Calculated properties

Within WC, diamond-cubic Ge [Fd-3m] is found to have a HV (empirical estimate) of 6.964 GPa, a polycrystalline longitudinal sound velocity of 4.973 km/s, a polycrystalline transverse sound velocity of 2.966 km/s and a Debye temperature from elastic constants of 343.7 K. Measurements on Ge (Fd-3m) find a Knoop hardness of 780 kgf/mm² (diamond, 300 K), a longitudinal speed of sound of 5400 m/s, a transverse speed of sound of 3.18 km/s (298 K, quasi-isotropic) and a Debye temperature of 366 K (cubic, 300 K). SnSi7 [P-43m] was studied in PET-OMat-S (machine-learned potential), where its HV (empirical estimate) equals 7.669 GPa, its polycrystalline longitudinal sound velocity equals 7.015 km/s, its polycrystalline transverse sound velocity equals 4.136 km/s and its Debye temperature from elastic constants equals 486.6 K.